Task: estimate the RPBE-D3//r²SCAN+rVV10 result for W(NtBu)2(NMe2)2 adsorbed on α-cristobalite SiO2(101) with 4.9 F per nm² (coverage 0.61 × 10¹⁴ cm⁻², molecular state) (remark: not checked against measurements).
Answer: adsorption energy, defined as E(adsorbate/surface) − E(surface) − E(free adsorbate) -0.64 eV

Task: estimate the rev-vdW-DF2 result for H2O2 on N(CH3)2-precovered Mo(110) (4.5 N(CH3)2/nm²) (A = 1.12 nm²) (remark: this method missed its lab check on clean surfaces).
Answer: energy of adsorption (negative = exothermic) -0.34 eV

Task: estimate the optB88-vdW//rev-vdW-DF2 result for Zn(C2H5)2 adsorbed on Zn-precovered Rh(111) with 15.9 Zn atoms per nm² (A = 1.01 nm²) (remark: the same calculation in rev-vdW-DF2 missed its lab check on clean surfaces).
Answer: energy of adsorption (negative = exothermic) -0.57 eV

Task: estimate the rev-vdW-DF2 result for N2 on CO-precovered Ir(111) (7.8 CO/nm²) (A = 1.03 nm²) (remark: this method missed its lab check on clean surfaces).
Answer: energy of adsorption (negative = exothermic) -0.20 eV and change in E_ads with respect to the pristine surface (positive = less strongly bound) 0.42 eV

Q: What does RPBE//rev-vdW-DF2 give for Ni(iPr-amd)2 adsorbed on Al/Ni-terminated NiAl(110) precovered with 21.9 Ni per nm² (1.64 nm² cell, iPr-amd: N,N'-diisopropylacetamidinate) (remark: the same calculation in rev-vdW-DF2 missed its lab check on clean surfaces; may include the slab's own magnetism)?
A: The energy of adsorption (negative = exothermic) is -1.13 eV.

Task: estimate the optB88-vdW//rev-vdW-DF2 result for CoCp(CO)2 adsorbed on Co/Si-terminated CoSi(100) precovered with 14.1 Si per nm² (1.56 nm² cell) (remark: the same calculation in rev-vdW-DF2 missed its lab check on clean surfaces; the surface itself rearranges).
Answer: energy of adsorption (negative = exothermic) -1.41 eV and change in E_ads with respect to the pristine surface (positive = less strongly bound) 0.86 eV

Task: estimate the HSE06-D3//r²SCAN+rVV10 result for pyridine adsorbed on Ge(110), with one H on each top Ge atom (coverage 0.74 × 10¹⁴ cm⁻², molecular state) (remark: not checked against measurements).
Answer: adsorption energy, defined as E(adsorbate/surface) − E(surface) − E(free adsorbate) -0.44 eV

Q: What does rev-vdW-DF2 give for CH2CHCHCCH2 on the (001) face of Al/Cu-terminated η2-CuAl in the b < c < a setting (remark: this method missed its lab check)?
A: The energy of adsorption (negative = exothermic) is -2.55 eV and the energy of formation from CH4(g) and H2(g) is 4.64 eV.

Task: estimate the rev-vdW-DF2 result for N2O on C2H5-precovered Ru(0001) (4.9 C2H5/nm²) (A = 1.02 nm²) (remark: this method missed its lab check on clean surfaces; the layer has a lower arrangement that the search missed; the search may have missed a lower arrangement of the layer).
Answer: energy of adsorption (negative = exothermic) -1.25 eV

Q: What does r²SCAN+rVV10//rev-vdW-DF2 give for TaI5 adsorbed on Al-terminated Al3Ta(110) precovered with 17.2 Al per nm² (1.4 nm² cell) (remark: the same calculation in rev-vdW-DF2 missed its lab check on clean surfaces; the surface itself rearranges)?
A: The energy of adsorption (negative = exothermic) is -2.00 eV.

Task: estimate the r²SCAN+rVV10 result for ZnEt2 adsorbed on Pt(111), with a quarter layer of O in fcc hollows (2×2) (coverage 0.94 × 10¹⁴ cm⁻², molecular state) (remark: not checked against measurements; at best metastable, as a reacted form is lower in r2SCAN+rVV10).
Answer: adsorption energy, defined as E(adsorbate/surface) − E(surface) − E(free adsorbate) -1.18 eV

Q: What does RPBE-D3//r²SCAN+rVV10 give for ZrCl4 adsorbed on fluorinated α-Al2O3(0001), with 5.1 terminal F and 5.1 bridging F per nm² (coverage 0.73 per nm², intact) (remark: not checked against measurements)?
A: The adsorption energy, defined as E(adsorbate/surface) − E(surface) − E(free adsorbate) is -0.79 eV.